Calculated properties

amorphous SiO2 with 4.1 OH/nm², reaction [C6H4N3]* + HfCp(NMe2)3 → NMe2* + [C6H4N3]Hf(C5H5)(NMe2)2 (HfCp(NMe2)3 = (cyclopentadienyl)tris(dimethylamido)hafnium) at a full inhibitor layer of benzotriazole (bound by benzotriazole + OH* → C6H4N3* + H2O; 2.1 per nm²), less one molecule per cell,, 1.45 nm² cell
functional: r2SCAN+rVV10
remark: an unconfirmed saddle; one patch of a glass that a learned potential made; the reference layer relaxed to a lower form; the slab has a lower form
Bader charge of the reacting Si atom at the transition state: 3.28 e
Bader charge of the reacting Hf atom at the transition state: 2.39 e

β-Si3N4(0001) with F and NH coverages of 6.0 and 6.0 nm⁻², respectively, ligand transfer F* + Sn(acac)2 → acac* + SnF(acac), which hands acac to a top Si atom (originally bonded to 3 N and 1 F), 1.50 nm² cell
functional: r2SCAN+rVV10
Bader charge of the reacting Si atom at the transition state: 3.23 e
Bader charge of the reacting F atom at the transition state: -0.81 e
Bader charge of the reacting Sn atom at the transition state: 1.51 e